Task: estimate the PET-MAD-S 1.6 (machine-learned potential) result for a (110) slab of thortveitite-type indium disilicate (5.2 Å film).
Answer: surface energy per unit area 1.1 J/m²

Task: estimate the PET-MAD-S 1.6+D3(BJ) (machine-learned potential) result for a neutral Se-on-Si antisite ($\mathrm{Se_{Si}}$) in silicon diselenide (SiSe$_{2}$) (Ibam, No. 72) (36-atom cell, Si-rich).
Answer: E$_{form}$ 3.7 eV

Q: What does GGA-PBEsol give for the (11-20) surface of GaAlP2 (R3m) (7.7 Å film)?
A: The ionization energy is 5.6 eV.

Q: What does GGA-PBEsol give for GeSb$_{2}$Se$_{2}$Te$_{2}$ (R$\bar{3}$m, No. 166)?
A: The N(E) within ~0.2 eV of E$_{F}$ is 0.118 states/eV per atom.

Q: What does DFT-LDA give for a (11$\bar{2}$0) slab of Zn$_{2}$SSe (R3m, No. 160) (7.8 Å film)?
A: The calculated lowest direct band-gap energy E$_{dir}$ is 2.459 eV.

Task: estimate the HSE06@PBE result for a (0001) slab of low quartz (silica) (10.9 Å film).
Answer: conduction band minimum below the vacuum level 4.1 eV
When SiO2 (phase not stated) is measured, the electron affinity is 0.9 eV.

Q: What does HSE06@PBE give for a (110) film of InP (about 13 Å thick, with As for the outermost P)?
A: The calculated lowest direct band-gap energy E$_{dir}$ is 1.452 eV.

Task: estimate the PW91 result for Cu substituting for Ni in PdNiGeSi (Pmm2) (25% Cu).
Answer: N(E) within ~0.4 eV of E$_{F}$ 0.351 states/eV per atom

Task: estimate the GGA-PBE result for Se substituting for Cl in rock-salt KCl (Fm-3m) (1 in 16) (remark: doubtful).
Answer: maximum local spin moment 0.715 μ_B

Q: What does GGA-PBEsol give for Zn2CdHg3S3Te3 (Cm)?
A: The average volume per atom is 27 Å3/atom.

Q: What does r2SCAN meta-GGA give for MoGeSi (I4mm, No. 107)?
A: The N(E) within ~0.4 eV of E$_{F}$ is 0.134 states/eV per atom.

Q: What does GGA-PBE give for a neutral Li interstitial defect ($\mathrm{Li_{i}}$) in SrMg$_{2}$FeH$_{8}$ (P$\bar{3}$m1, No. 164) (36-atom cell) (remark: doubtful)?
A: The cell spin magnetic moment is 0.333 μ_B and the maximum local spin moment is 0.073 μ_B.

Task: estimate the vdW-DF result for a neutral Mo-site vacancy ($\mathrm{V_{Mo}}$) in WMoSe$_{2}$Te$_{2}$ (P$\bar{6}$m2, No. 187) (under -0.75% of biaxial strain in the (0001) plane (on the ordered crystal's own axes), 24-atom cell, from the pure elements) (remark: doubtful: it includes the strain energy of another functional's geometry).
Answer: E$_{form}$ 4.2 eV

Q: What does DFT-LDA give for the (100) surface of YSc4N5 (C2/m) (18.8 Å film) (remark: doubtful: it includes the strain energy of another functional's geometry)?
A: The surface energy per unit area is 3.2 J/m².

Q: What does PET-OMat-S (machine-learned potential) give for Bi$_{3}$SbSe$_{3}$Te$_{3}$ (Cm, No. 8) (remark: doubtful: it includes the strain energy of another functional's geometry)?
A: The enthalpy of formation is -0.3 eV per atom.

Q: What does GLLB-SC give for a (11$\bar{2}$0) slab of CdZnTe$_{2}$ (R3m, No. 160) (8.9 Å film)?
A: The calculated lowest direct band-gap energy E$_{dir}$ is 2.729 eV.

Task: estimate the PET-MAD-S 1.6 (machine-learned potential) result for a Cu dopant on an Au site ($\mathrm{Cu_{Au}}$) (5-fold site) in ThAu$_{2}$Al$_{2}$ (Cmme, No. 67) (1 in 12).
Answer: energy of substitution 0.9 eV

Q: What does GGA-PBE give for a Cl dopant on a N site ($\mathrm{Cl_{N}}$) in titanium nitride (TiN) (P6$_{3}$/mmc, No. 194) (1 in 18) (remark: doubtful: it includes the strain energy of another functional's geometry)?
A: The energy of substitution is 4.1 eV.

Q: What does GGA-PBE give for a neutral Ti-site vacancy ($\mathrm{V_{Ti}}$) (site 1 of 2) in ZrTi$_{2}$H$_{3}$ (Ama2, No. 40) (24-atom cell)?
A: The mean outward relaxation of the nearest neighbours around the defect is -0.135 angstrom and the maximum displacement of a host atom from its unrelaxed position is 0.213 angstrom.

Task: estimate the PET-OMat-S (machine-learned potential) result for TiSi (Cmmm).
Answer: enthalpy of formation -0.5 eV per atom
In experiments on TiSi (Pnma), the formation enthalpy is -164.6 kJ/mol (298 K).

Q: What does DFT-LDA give for a sheet of Hf2TiSe6 (C2/m) (1 layer)?
A: The conduction band minimum below the vacuum level is 5.5 eV.

Q: What does PBE+D3(BJ) give for a (110) slab of B2 cesium iodide (15.9 Å film)?
A: The calculated band-gap energy is 3.5 eV.
Experimentally, bulk CsI (Pm-3m) has a band gap of 6.2 eV.

Q: What does MACE-MPA-0 (machine-learned potential) give for Mg substituting for Sc in Ge2Sc2Te5 (P-3m1) (1 in 8) (remark: doubtful: it includes the strain energy of another functional's geometry)?
A: The energy of substitution is 1.4 eV.

Q: What does r2SCAN meta-GGA give for a neutral H interstitial defect ($\mathrm{H_{i}}$) in orthorhombic osmium diboride (24-atom cell)?
A: The N(E) within ~0.4 eV of E$_{F}$ is 0.213 states/eV per atom.